Computed values

hybrid DFT (HSE06) run on boron trioxide [P-4n2] finished: calculated band gap E_g = 6.97 eV; vs lab value: B2O3 (α, hexagonal, P3121): band gap = 9.0 eV
hybrid DFT (HSE06) run on silicon nitride [Cmc21] finished: calculated band gap E_g = 2.38 eV; vs lab value: Si3N4 (amorphous): band gap = 5.0 eV (stoichiometric)
hybrid DFT (HSE06) run on scandium fluoride [P-3m1] finished: calculated band gap E_g = 8.16 eV
DFT (r2SCAN) run on FeCoP2 [P21/c] finished: calculated band gap E_g = 0.00 eV